According to r²SCAN, LaScS2 (R3m) has an occupied S 3p band centre relative to EF of -4.92 eV.
According to r²SCAN, Na2GaAs2 (C2/m) has an occupied As 4p band centre relative to EF of -2.93 eV.